| formula | space group | case | theory | remark | result |
|---|---|---|---|---|---|
| B2 CoAl | Pm-3m | at 3 GPa | LDA | without LO-TO splitting | highest zone-center phonon frequency 356 cm⁻¹ |
| NaTl-type LiAl | - | - | PBE+D3(BJ) | - | density of states within about 0.2 eV of the Fermi level 0.170 states/eV per atom; mean Fermi velocity 5.423 10⁵ m/s |
| CoAgAl₃ | P3m1 | in the CoCuAl₃ lattice | revPBE | - | density of states within about 0.2 eV of the Fermi level 0.244 states/eV per atom |
| fcc Ir | Fm-3m | +3.6% uniaxial strain along [001] | PET-MAD-S 1.6 (machine-learned potential) | - | energy relative to the unstrained cell 21.52 meV/atom; uniaxial stress, positive in tension 13.92 GPa |